Calculated properties

crystal & space group & case & method & remark & average DOS within approximately ±0.4 eV of the Fermi level [states/eV per atom] \\
\hline
Au2PdSn & I-4m2 & Cd substituting for Pd, 1 in 8 & r2SCAN & doubtful & 0.386 \\
Sr$_{3}$Mg$_{2}$In$_{9}$ & C2/m, No. 12 & silicon dopant on an indium site (Si$_{In}$) (8-fold site), 1 out of 18 & PBEsol & - & 0.396 \\
Mg2TiPd9 & P4/mmm & neutral Ti-on-Pd antisite (site 1 of 4), 48-atom cell & HSE06 & - & 0.444 \\
Zr2CrTi2Mn & Cmcm & - & HISS & doubtful: it relaxed to a cell whose proportions differ from the given one's by over 8% & 0.613 \\